First-principles data

Q: What does scalar-relativistic r2SCAN give for an isolated neutral Al–Hf atom pair (lowest-energy electronic solution found)?
A: The HOMO eigenvalue at an interatomic distance of 1.2 Å is -3.32 eV, the HOMO eigenvalue at an interatomic distance of 1.3 Å is -3.82 eV, the HOMO eigenvalue at an interatomic distance of 1.4 Å is -3.92 eV, the HOMO eigenvalue at an interatomic distance of 1.5 Å is -4.02 eV, the HOMO eigenvalue at an interatomic distance of 1.6 Å is -4.11 eV and the HOMO eigenvalue at an interatomic distance of 1.8 Å is -4.30 eV.

Task: estimate the scalar-relativistic r2SCAN result for an isolated neutral P–Sr atom pair (lowest-energy electronic solution found).
Answer: HOMO eigenvalue at an interatomic distance of 1.8 Å -3.33 eV, HOMO eigenvalue at an interatomic distance of 2 Å -3.89 eV, HOMO eigenvalue at an interatomic distance of 2.2 Å -3.55 eV and HOMO eigenvalue at an interatomic distance of 2.4 Å -3.67 eV

Q: What does scalar-relativistic r2SCAN give for an isolated neutral Br–Au atom pair (lowest-energy electronic solution found)?
A: The HOMO eigenvalue at an interatomic distance of 1.4 Å is -6.09 eV, the HOMO eigenvalue at an interatomic distance of 1.5 Å is -6.09 eV, the HOMO eigenvalue at an interatomic distance of 1.6 Å is -6.13 eV, the HOMO eigenvalue at an interatomic distance of 1.8 Å is -6.30 eV, the HOMO eigenvalue at an interatomic distance of 2 Å is -6.49 eV and the HOMO eigenvalue at an interatomic distance of 2.2 Å is -6.66 eV.

Task: estimate the scalar-relativistic r2SCAN result for an isolated neutral Sb–Cs atom pair (lowest-energy electronic solution found).
Answer: HOMO eigenvalue at an interatomic distance of 2.4 Å -3.68 eV, HOMO eigenvalue at an interatomic distance of 2.6 Å -3.39 eV, HOMO eigenvalue at an interatomic distance of 2.8 Å -3.15 eV and HOMO eigenvalue at an interatomic distance of 3 Å -2.95 eV

Q: What does scalar-relativistic r2SCAN give for an isolated neutral Br–Sr atom pair (lowest-energy electronic solution found)?
A: The HOMO eigenvalue at an interatomic distance of 0.7 Å is -3.39 eV, the HOMO eigenvalue at an interatomic distance of 0.8 Å is -2.79 eV, the HOMO eigenvalue at an interatomic distance of 0.9 Å is -2.22 eV, the HOMO eigenvalue at an interatomic distance of 1 Å is -3.07 eV, the HOMO eigenvalue at an interatomic distance of 1.1 Å is -3.18 eV and the HOMO eigenvalue at an interatomic distance of 1.2 Å is -2.50 eV.

Q: What does scalar-relativistic r2SCAN give for an isolated neutral Na–Os atom pair (lowest-energy electronic solution found)?
A: The HOMO eigenvalue at an interatomic distance of 1.2 Å is -3.52 eV, the HOMO eigenvalue at an interatomic distance of 1.3 Å is -3.75 eV, the HOMO eigenvalue at an interatomic distance of 1.4 Å is -3.83 eV, the HOMO eigenvalue at an interatomic distance of 1.5 Å is -3.72 eV, the HOMO eigenvalue at an interatomic distance of 1.6 Å is -3.65 eV and the HOMO eigenvalue at an interatomic distance of 1.8 Å is -4.28 eV.

Task: estimate the scalar-relativistic r2SCAN result for an isolated neutral Zn–Br atom pair (lowest-energy electronic solution found).
Answer: HOMO eigenvalue at an interatomic distance of 0.6 Å -2.22 eV, HOMO eigenvalue at an interatomic distance of 0.7 Å -2.36 eV, HOMO eigenvalue at an interatomic distance of 0.8 Å -2.41 eV, HOMO eigenvalue at an interatomic distance of 0.9 Å -2.77 eV, HOMO eigenvalue at an interatomic distance of 1 Å -3.19 eV and HOMO eigenvalue at an interatomic distance of 1.1 Å -3.59 eV

Task: estimate the scalar-relativistic r2SCAN result for an isolated neutral Cu–La atom pair (lowest-energy electronic solution found).
Answer: HOMO eigenvalue at an interatomic distance of 0.7 Å -3.19 eV, HOMO eigenvalue at an interatomic distance of 0.8 Å -2.99 eV, HOMO eigenvalue at an interatomic distance of 0.9 Å -3.17 eV, HOMO eigenvalue at an interatomic distance of 1 Å -3.33 eV, HOMO eigenvalue at an interatomic distance of 1.1 Å -3.47 eV and HOMO eigenvalue at an interatomic distance of 1.2 Å -3.55 eV

Q: What does scalar-relativistic r2SCAN give for an isolated neutral Sr–Cd atom pair (lowest-energy electronic solution found)?
A: The HOMO eigenvalue at an interatomic distance of 0.3 Å is -4.19 eV, the HOMO eigenvalue at an interatomic distance of 0.35 Å is -3.57 eV, the HOMO eigenvalue at an interatomic distance of 0.4 Å is -2.95 eV, the HOMO eigenvalue at an interatomic distance of 0.45 Å is -3.48 eV, the HOMO eigenvalue at an interatomic distance of 0.5 Å is -3.87 eV and the HOMO eigenvalue at an interatomic distance of 0.6 Å is -3.28 eV.

Task: estimate the scalar-relativistic r2SCAN result for an isolated neutral Mg–Sc atom pair (lowest-energy electronic solution found).
Answer: HOMO eigenvalue at an interatomic distance of 2.8 Å -3.17 eV

Task: estimate the scalar-relativistic r2SCAN result for an isolated neutral Br–Ba atom pair (lowest-energy electronic solution found).
Answer: HOMO eigenvalue at an interatomic distance of 1.3 Å -2.72 eV, HOMO eigenvalue at an interatomic distance of 1.4 Å -2.10 eV, HOMO eigenvalue at an interatomic distance of 1.5 Å -2.25 eV, HOMO eigenvalue at an interatomic distance of 1.6 Å -2.65 eV, HOMO eigenvalue at an interatomic distance of 1.8 Å -2.69 eV and HOMO eigenvalue at an interatomic distance of 2 Å -2.71 eV

Task: estimate the scalar-relativistic r2SCAN result for an isolated neutral Sn–Ta atom pair (lowest-energy electronic solution found).
Answer: HOMO eigenvalue at an interatomic distance of 1.5 Å -4.47 eV, HOMO eigenvalue at an interatomic distance of 1.6 Å -4.07 eV, HOMO eigenvalue at an interatomic distance of 1.8 Å -4.73 eV, HOMO eigenvalue at an interatomic distance of 2 Å -4.75 eV, HOMO eigenvalue at an interatomic distance of 2.2 Å -4.75 eV and HOMO eigenvalue at an interatomic distance of 2.4 Å -4.51 eV